Computed values

| compound | space group | theory | unscreened plasma energy of free electrons [eV] | least unscreened plasma energy over polarisations [eV] | lowest plasmon [eV] | plasmonic quality −ε1/ε2 at 633 nm | sunlight absorbed by an opaque piece [%] | daylight through a 10 nm film [%] |
|---|---|---|---|---|---|---|---|---|
| Ni₅Cu₂Ga₂ | C2/m, monoclinic | DFT (r2SCAN) | 4.50 | 3.81 | 16.71 | 0.52 | 34 | 29 |